DFT results

Ziman's formula (on r2SCAN's electron-phonon coupling, with PBEsol's spin-orbit correction) predicts that NTaTi (P3m1, trigonal) has a rise of the phonon-limited resistivity with temperature at 300 K in r2SCAN, with any correction for spin-orbit coupling of 0.437 % per K.
Ziman's formula (on r2SCAN's electron-phonon coupling, with PBEsol's spin-orbit correction) predicts that TlPb (R-3m) has a rise of the phonon-limited resistivity with temperature at 300 K in r2SCAN, with any correction for spin-orbit coupling of 0.335 % per K.
Ziman's formula (on r2SCAN's electron-phonon coupling, with PBEsol's spin-orbit correction) gives Be2Mo2Ta (P4/mbm, tetragonal) a rise of the phonon-limited resistivity with temperature at 300 K in r2SCAN, with any correction for spin-orbit coupling of 0.410 % per K.
Ziman's formula (on r2SCAN's electron-phonon coupling, with PBEsol's spin-orbit correction) gives OsRu2V5 (I4/mmm, tetragonal) a rise of the phonon-limited resistivity with temperature at 300 K in r2SCAN, with any correction for spin-orbit coupling of 0.393 % per K.
Ziman's formula (on r2SCAN's electron-phonon coupling, with PBEsol's spin-orbit correction) gives SiSn3Ti2 (Pmma, orthorhombic) a rise of the phonon-limited resistivity with temperature at 300 K in r2SCAN, with any correction for spin-orbit coupling of 0.376 % per K.
Ziman's formula (on r2SCAN's electron-phonon coupling, with PBEsol's spin-orbit correction) predicts that HfTi2C3 (Immm) has a rise of the phonon-limited resistivity with temperature at 300 K in r2SCAN, with any correction for spin-orbit coupling of 0.516 % per K.
Ziman's formula (on r2SCAN's electron-phonon coupling, with PBEsol's spin-orbit correction) gives anti-Th3P4-type La4Sb3 a rise of the phonon-limited resistivity with temperature at 300 K in r2SCAN, with any correction for spin-orbit coupling of 0.343 % per K.
Ziman's formula (on r2SCAN's electron-phonon coupling, with PBEsol's spin-orbit correction) predicts that TaMo (Pm-3m) has a rise of the phonon-limited resistivity with temperature at 300 K in r2SCAN, with any correction for spin-orbit coupling of 0.370 % per K.
Ziman's formula (on r2SCAN's electron-phonon coupling, with PBEsol's spin-orbit correction) predicts that In3Pt2 (P-3m1, trigonal) has a rise of the phonon-limited resistivity with temperature at 300 K in r2SCAN, with any correction for spin-orbit coupling of 0.345 % per K.
Ziman's formula (on r2SCAN's electron-phonon coupling, with PBEsol's spin-orbit correction) gives Heusler Pd2ScSn (Fm-3m, cubic) a rise of the phonon-limited resistivity with temperature at 300 K in r2SCAN, with any correction for spin-orbit coupling of 0.340 % per K.
Ziman's formula (on r2SCAN's electron-phonon coupling, with PBEsol's spin-orbit correction) gives Au4Pt5 (I4/mmm, tetragonal) a rise of the phonon-limited resistivity with temperature at 300 K in r2SCAN, with any correction for spin-orbit coupling of 0.345 % per K.
Ziman's formula (on r2SCAN's electron-phonon coupling, with PBEsol's spin-orbit correction) predicts that Bi3Sc4Se (R-3m, rhombohedral) (spin-orbit: if heavy) has a rise of the phonon-limited resistivity with temperature at 300 K in r2SCAN, with any correction for spin-orbit coupling of 0.359 % per K.
Ziman's formula (on r2SCAN's electron-phonon coupling, with PBEsol's spin-orbit correction) gives C3Hf4O (Cmmm, orthorhombic) a rise of the phonon-limited resistivity with temperature at 300 K in r2SCAN, with any correction for spin-orbit coupling of 0.455 % per K.
Ziman's formula (on r2SCAN's electron-phonon coupling, with PBEsol's spin-orbit correction) predicts that Ti5Re4Al (R-3m) (spin-orbit: if heavy) has a rise of the phonon-limited resistivity with temperature at 300 K in r2SCAN, with any correction for spin-orbit coupling of 0.385 % per K.
Ziman's formula (on r2SCAN's electron-phonon coupling, with PBEsol's spin-orbit correction) predicts that Pd2Te3 (R-3m, rhombohedral) has a rise of the phonon-limited resistivity with temperature at 300 K in r2SCAN, with any correction for spin-orbit coupling of 0.345 % per K.
Ziman's formula (on r2SCAN's electron-phonon coupling, with PBEsol's spin-orbit correction) predicts that AuIn3Sr (I4mm, tetragonal) has a rise of the phonon-limited resistivity with temperature at 300 K in r2SCAN, with any correction for spin-orbit coupling of 0.342 % per K.